{"formula": "Np(OH)2Cl", "sg": "No. 11", "xc": "r²SCAN+U", "ΔH_f [eV per atom]": -2.18}
{"formula": "CaMgS2", "sg": "No. 123", "xc": "r²SCAN", "ΔH_f [eV per atom]": -1.99}
{"formula": "Nb2WMo8", "sg": "No. 12", "xc": "r²SCAN", "ΔH_f [eV per atom]": -0.06}
{"formula": "TlCuGaF6", "sg": "No. 5", "xc": "r²SCAN", "ΔH_f [eV per atom]": -2.34}
{"formula": "K3FeO4", "sg": "Pnma", "xc": "r²SCAN+U", "ΔH_f [eV per atom]": -1.53}
{"formula": "RbAgThCl6", "sg": "No. 163", "xc": "r²SCAN+rVV10", "ΔH_f [eV per atom]": -2.07}
{"formula": "MgRhAu", "sg": "No. 63", "xc": "r²SCAN", "ΔH_f [eV per atom]": -0.32}
{"formula": "La4Ir3Cu", "sg": "No. 25", "xc": "r²SCAN", "ΔH_f [eV per atom]": -0.65}